Simulation summary

Crystal, System, Method, Remark, Segregation energy relative to a substitutional site in bulk Rh (negative = favorable segregation) [eV]
Ag at the Σ5 symmetric tilt grain boundary on the (210) plane with [001] tilt axis in fcc Rh, "substituting on the most compressed Rh site, one solute atom per 0.81 nm²", DFT (r2SCAN), this method missed its lab check, -0.06